Computed values

Calculations on the point defect S_i in platinum dinitride (Pa-3) with r²SCAN yield an E_bind (single S interstitial) of -8.20 eV, a volume change on inserting one S atom of 22.7 Å^3 and a total magnetic moment of the cell with one extra S atom relative to the pristine cell of 0.00 μ_B. Calculations on Ag2HgSnTe2Se2 (110) (C2) with r2SCAN+rVV10 yield a surface energy σ of 0.37 J m⁻².